PBEsol gives tetragonal chromium monoboride (rich: B) a surface energy γ of the lowest-energy face in its most stable termination at the boron-rich limit of 3.20 J/m2 and a WF of the most easily formed facet in its most stable termination at the boron-rich chemical potential limit of 5.13 eV.
r2SCAN predicts that cobalt monoboride (Pnma) has a surface energy γ of the lowest-energy face in its most stable termination at the boron-rich limit of 2.43 J/m2 and a WF of the most easily formed facet in its most stable termination at the boron-rich chemical potential limit of 5.33 eV.